B3LYP-D4/C-PCM predicts that Si-Si scission by F⁻(aq) (Si model cluster: Si(SiH3)3-SiH3) (reactants plus 3 explicit H2O, etchant conc. 1 M, direct non-adduct route) (remark: this method missed its lab check) has a Gibbs energy rise at 25 °C (between the two points that set ωB97M-V's barrier) of 158.2 kJ/mol.

rev-vdW-DF2 predicts that iodine atom replacing sulfur in a free-standing 1T-HfS2 monolayer (remark: depends on the cell's size; not checked against measurements) has a formation energy when neutral (from solid I and α-S) of 1.01 eV.

RPBE//r2SCAN+rVV10 gives the reaction GaCl(g) + H* → GaHCl* (insertion in a surface bond) at a surface Ga atom on GaN(0001):H (θ_H = 0.75 ML, cell area 1.05 nm²) (remark: not checked against measurements) an adsorption energy before reaction (negative if bound) of -0.88 eV and a reaction energy (from the separated reactants to the product) of -0.68 eV.

r2SCAN gives vacancy-trapped bromine in Ir in Fm-3m, no. 225 (Br at a site neighboring 12 Ir) a shortest Br-Ir distance of 2.51 Å and a distance of Br from the nearest ideal Ir site (a vacated one) of 0.29 Å.